First-principles data

rev-vdW-DF2 run on ring-opening reaction of cyclo[C(CHC)CCCHCHCH]* to adsorbed CCHCHCHC(C)CHC over Ru(0001) (remark: this method missed its lab check) finished: Ea from the adsorbed reactant = 0.93 eV